First-principles data

According to r2SCAN ΔSCF on r2SCAN+rVV10 geometries, a C atom (bonded to O and 2 C, and to P of the surface) of intact adsorbed hexafluoroacetylacetone (enol) on clean InP(110) surface (adsorbed at a surface density of 0.68 × 10¹⁴ per cm²) (remark: its lab check passed, but had no case like this) has a C 1s core ionization energy (relative to the vacuum level of the surface with no adsorbate, calibrated using one experimental peak) of 291.84 eV.